Simulation summary

- antiperovskite Sc₃InC: DFT-PBEsol electronic DOS in a window of about ±0.2 eV centered on the Fermi energy 0.152 states/eV per atom, GH 87.79 GPa, aggregate Young's modulus Y (VRH) 206.2 GPa, elastic stiffness coefficient c11 230.8 GPa, elastic stiffness coefficient c12 42.93 GPa, elastic stiffness coefficient c44 83.93 GPa